First-principles data

- Ti3Co2NiSi3 (Amm2): RPBE electronic density of states near the Fermi level (within about 0.2 eV) 0.747 states/eV per atom
- Si8Ge3C3Sn2 (P3m1): DFT (PBE) mass density 3.944 g cm⁻³, average distance from each atom to its closest neighbor 2.202 Å, lattice parameter along the a axis 3.723 Å, c 25.12 Å, average distance between Ge and its 4 nearest neighbours 2.322 Å, average distance between C and its 4 nearest neighbours 2.168 Å